Computed values

Within r2SCAN, a neutral missing I atom (V_I) (site 2 of 2) in rhombohedral Na2TlBiI6 in R3, No. 146 (30-atom simulation cell, with respect to the elemental phases) is found to have a formation energy of 2.0 eV.